First-principles data

SrLiK2Br5 (space group Cmc2_1, #36)
functional: r2SCAN+rVV10 shifted to the HSE06 gap
long-wavelength refractive index: 1.70
high-frequency dielectric constant ε_∞: 2.90
n at 589 nm: 1.73
double refraction at long wavelengths: 0.012
Δn(589 nm): 0.013
ν_d: 37

LaGeSbO6 (space group P312, #149)
functional: r²SCAN
⟨q_Bader⟩(La): 2.32 e
⟨q_Bader⟩(Ge): 2.53 e
⟨q_Bader⟩(Sb): 3.06 e
⟨q_Bader⟩(O): -1.32 e

PaAgCaS4 (space group Imma, #74)
functional: r²SCAN
band gap E_g neglecting spin-orbit coupling (r2SCAN): 1.76 eV

CaNi3CuB (space group P6/mmm)
functional: r²SCAN
shear modulus: 68.3 GPa
tensile modulus: 176 GPa
Poisson's coefficient ν: 0.29
volumetric mass density: 6.44 g/cm³
bulk modulus: 137 GPa
A_U: 0.09